DFT results

| Crystal | Space group | Functional | Remark | Result |
|---|---|---|---|---|
| CoS2 | Pa-3 | r2SCAN meta-GGA | - | C11 185 GPa; C12 82.1 GPa; C44 77.7 GPa |
| InGa4Al | C2/m | r2SCAN meta-GGA | elastically unstable | C44 6.7 GPa; C55 19.1 GPa; C66 12.4 GPa; C15 -14.2 GPa; C25 4.6 GPa; C35 -2.5 GPa |